Task: estimate the PBEsol ΔSCF on r²SCAN+rVV10 geometries result for a Cl atom (in Cl3OW; bonded to W, and to 2 Ru of the surface) of reacted WOCl4 (split into Cl3OW (on Ru) and Cl (on Ru)) on adsorbate-free Ru (0001) facet (at a coverage of 0.99/nm²) (remark: its lab check passed, but had no case like this; other products may be lower).
Answer: EB(Cl 2p3/2) (EF = 0, calibrated to one experimental line) 198.80 eV

Task: estimate the HSE06 ΔSCF on r²SCAN+rVV10 geometries result for a Cl atom (bonded to Zr; one of 4 alike) of intact adsorbed ZrCl4 on α-quartz SiO2(0001) with 9.7 geminal silanols per nm² (coverage 0.70 per nm²) (remark: its lab check passed, but had no case like this).
Answer: Cl 2p3/2 XPS peak position on a binding-energy scale zeroed at the adsorbate-free surface's vacuum level and calibrated with one measured line 204.19 eV